First-principles data

Ca2Fe3CoSi4 [#21] / PBEsol / mixing energy relative to CaFe2Si2 and CaCo2Si2 in the I4/mmm structure -5.917 meV per atom / Poisson's ratio (Voigt–Reuss–Hill average) 0.256 / polycrystalline longitudinal sound velocity 6.693 km s⁻¹ / polycrystalline shear wave velocity 3.831 km s⁻¹ / Debye temperature ΘD from the average sound velocity 516.4 K